First-principles data

Compound & Space group & System & Method & Remark & Result \\
\hline
CuCl(110) surface & - & top Cu atom (originally bonded to 3 Cl) carrying 1 C2H5 (the surface has 1 Cl fewer), 1.60 nm² cell & r2SCAN+rVV10 & the whole slab distorted, so it may not be the real surface & Bader charge of the Cu atom 0.52 e; total Bader charge of the ligands -0.24 e; outward movement of the Cu atom 0.01 Å; shortest bond length between the Cu atom and the surface 2.33 Å; CN of Cu to the surface (remaining bonds, excluding ligands) 2 \\
h-BN & P63/mmc & interstitial Cu & r2SCAN+rVV10 & - & Q$_{Bader}$(Cu), q = +1 0.65 e; Q$_{Bader}$(Cu), q = 0 0.25 e; Q$_{Bader}$(Cu), q = -1 -0.01 e \\
MgZnO2 & Pmc21 & Cu on Zn's site, an ordered alloy & r²SCAN & - & Q$_{Bader}$(Cu), q = +1 1.32 e; Q$_{Bader}$(Cu), q = 0 1.13 e; Q$_{Bader}$(Cu), q = -1 0.63 e \\
Ga$_{7}$AlAs$_{8}$ & F-43m, no. 216 & copper interstitial ($\mathrm{Cu_{i}}$), an ordered alloy & r²SCAN & the guest may have taken a host atom's site & Q$_{Bader}$(Cu), q = -1 0.17 e \\